Computed values

With r2SCAN, we obtain for the neutral V_N defect (next to 6 Zr) in ordered Hf0.5Zr1.5N (No. 164) (36-site supercell, all Δμ = 0 relative to the elemental phases) a defect formation energy of 4.11 eV.

With PBEsol+U, we obtain for the Mo_Nb defect in LiSc2NbO6 (No. 146) (1 in every 4 substituted) (remark: doubtful: differences from other cells or methods may come from unequal k-meshes, smearings or other settings) a max. atomic spin moment ms of 0.623 μ_B.

Calculations on the (110) surface of CaPb (P4/mmm) (15.1 Å film) with r2SCAN+SOC (remark: doubtful: it includes the strain energy of another functional's geometry) yield an E_surf of 0.49 J/m².

With HSE06, we obtain for the (100) face of ScAuAg (No. 129) (slab thickness = 5.3 Å) an electron work function of 3.83 eV.

With r2SCAN+D3(BJ), we obtain for the neutral V_Se defect (site 3 of 9) in ordered HfS0.2Se1.8 (No. 156) (45-site supercell, all Δμ = 0 relative to the elemental phases) a defect formation energy of 4.14 eV.

Calculations on La6RuIr2Rh (No. 146) with r2SCAN yield a lattice parameter a of 7.224 Å and a lattice constant c of 19.56 Å.

Calculations on the (11-20) face of ordered Ga0.5Al0.5P0.5As0.5 (No. 156) (slab thickness = 3.9 Å) with HSE06 yield a computed minimum direct band gap of 2.848 eV.

With LDA, we obtain for the (110) face of MgZrIrAl (No. 216) (slab thickness = 4.5 Å) an electron work function of 3.95 eV.